DFT-PBE gives cubic perovskite BaTiO3 (biaxially strained by +3% in the (110) plane, cell otherwise fixed) a strain energy Es of 26.88 meV per atom and an average in-plane stress (σxx + σyy)/2 (tensile > 0) of 10.29 GPa. DFT (r2SCAN) predicts that NbTi3O8 (#12) (biaxially strained by +2.4% in the (100) plane, cell otherwise fixed) has a strain energy Es of 19.45 meV per atom and an average in-plane stress (σxx + σyy)/2 (tensile > 0) of 11.92 GPa.